Simulation summary

compound, symmetry, method, result, expt.
rhombohedral PmAg3Te3, "R-3, no. 148", DFT-r2SCAN, D_calc 7.10 g/cc; signed distance to the hull of all other phases (positive above) -4 meV/atom, -
orthorhombic Fe6SiB2, "Immm, no. 71", DFT-r2SCAN, D_calc 7.11 g/cc; signed distance to the hull of all other phases (positive above) 73 meV/atom; cohesion energy 5.19 eV atom⁻¹; DOS(E_F) 0.62 per eV per atom, -
tetragonal Mn4N3, "P4/mmm, no. 123", DFT-r2SCAN, D_calc 6.13 g/cc; signed distance to the hull of all other phases (positive above) 17 meV/atom; cohesion energy 4.47 eV atom⁻¹; DOS(E_F) 0.32 per eV per atom, -
monoclinic Ba2W2N5, "C2/m, no. 12", DFT-r2SCAN, D_calc 7.79 g/cc; signed distance to the hull of all other phases (positive above) -36 meV/atom; cohesion energy 5.80 eV atom⁻¹; DOS(E_F) 0.12 per eV per atom, -
hexagonal MoAl5, "P6_322, no. 182", DFT-r2SCAN, D_calc 4.22 g/cc; signed distance to the hull of all other phases (positive above) -15 meV/atom; cohesion energy 4.20 eV atom⁻¹; DOS(E_F) 0.16 per eV per atom, MoAl5 (phase not stated): density 3.981 g/cm³ (X-ray)
tetragonal Rb3Mg2Br7, "I4/mmm, no. 139", r²SCAN+rVV10, D_calc 3.76 g/cc; signed distance to the hull of all other phases (positive above) 11 meV/atom; cohesion energy 3.24 eV atom⁻¹, -
orthorhombic TlIn2I3, "Cmcm, no. 63", r²SCAN+rVV10, D_calc 6.12 g/cc; signed distance to the hull of all other phases (positive above) 4 meV/atom; cohesion energy 2.59 eV atom⁻¹, -
Ni5RhIn3Ge3, Pmm2, DFT-r2SCAN, D_calc 8.27 g/cc; signed distance to the hull of all other phases (positive above) 119 meV/atom; cohesion energy 4.14 eV atom⁻¹; DOS(E_F) 0.45 per eV per atom, -